r2SCAN gives Ba3ZrTi2O9 (#123) a mass density of 6.085 g/cc, an avg. NN distance rNN of 2.171 angstrom, a lattice parameter a of 4.084 angstrom, a c-axis length of 12.15 angstrom and an average distance from the Ba site to its 12 nearest neighbors of 2.881 angstrom.
r2SCAN gives Hf2ZrTiN4 (#12) a volume per atom of 11.3 A^3/atom.